silicon (Si), Rh on a lattice site, in its lowest form at each charge
functional: DD-r2SCAN
principal value of the isotropic elastic dipole tensor, P, for q = +1 and E_F = E_VBM (positive = expansive): -2.0 eV

aluminum (Al), Zn on a lattice site
functional: r²SCAN
remark: the same calculation in PBEsol missed its lab check
one third of the trace of the isotropic elastic dipole tensor, Tr(P)/3 (positive if the defect expands the lattice): -0.7 eV

Au (space group Fm-3m), Ni on Au's site
functional: r²SCAN
remark: the same calculation in PBEsol missed its lab check
one third of the trace of the isotropic elastic dipole tensor, Tr(P)/3 (positive if the defect expands the lattice): -6.1 eV

zinc-blende SiGe (space group F-43m), Cr on Si's site, an ordered alloy, in its lowest form at each charge
functional: HSE
remark: not checked against measurements
principal value of the isotropic elastic dipole tensor, P, for q = 0 (positive = expansive): 3.0 eV